First-principles data

rev-vdW-DF2 predicts that the surface reaction AlH₃(ads) + CuCl(ads) → AlH₃Cl(ads) + Cu(ads) on Al-terminated θ-CuAl₂(001) (remark: this method missed its lab check; the saddle is only one stage's, and another may be higher; DFT didn't follow the whole path) has an activation energy relative to the separately adsorbed reactants of 0.41 eV.
RPBE//rev-vdW-DF2 predicts that fluorine-assisted abstraction CH₃OH* + F* → CH₃O* + HF* on Mo(110) precovered with 10.7 F per nm² (in-plane cell area 1.12 nm²) (remark: the layer rearranges into a lower form than its reference; the layer rearranges into a higher form than its reference, and a lower one may exist; the layer has a lower arrangement that the search missed; the top lies below the separated reactants or products) has an activation energy relative to the separately adsorbed reactants of -0.02 eV.
optB88-vdW//rev-vdW-DF2 gives the CH₂CHCHCH₂O* + O* → CH₂CHCHCHO* + OH* step on the (211) surface of Ir (remark: the same calculation in rev-vdW-DF2 missed its lab check) an activation energy relative to the separately adsorbed reactants of 2.29 eV.
optB88-vdW//rev-vdW-DF2 gives the reaction Ti(CH3)2Cp2* + H* → Ti(CH3)2(Cp)* + CpH* on Si-terminated C54-TiSi2(111) (remark: the same calculation in rev-vdW-DF2 missed its lab check; only an estimate, as no saddle converged) an activation energy relative to the separately adsorbed reactants of 2.07 eV.
rev-vdW-DF2 predicts that the CCCHO* + O* → CCCO* + OH* step on the (111) surface of Cu (remark: this method missed its lab check) has an activation energy relative to the separately adsorbed reactants of 0.82 eV.
r2SCAN+rVV10//rev-vdW-DF2 predicts that Ti(NH)Cl₂* + H* → Ti(NH)Cl* + HCl* on TiN(100) (N/Ti termination) (remark: the same calculation in rev-vdW-DF2 missed its lab check; the path may rise further; a much lower path may exist; only an estimate, as no saddle converged; a reactant or product has no intact minimum) has an activation energy relative to the separately adsorbed reactants of 2.73 eV.
RPBE//rev-vdW-DF2 predicts that the reaction CH3C(C)CHCCH3* + O* → CH3C(C)CHCCH2* + OH* on Ru(0001) has an activation energy relative to the separately adsorbed reactants of 1.44 eV.
r2SCAN+rVV10//rev-vdW-DF2 predicts that the reaction SiCH3* + H* → CH4* + Si* on Ru/Si-terminated CsCl-type RuSi(110) (remark: the same calculation in rev-vdW-DF2 missed its lab check) has an activation energy relative to the separately adsorbed reactants of 2.65 eV.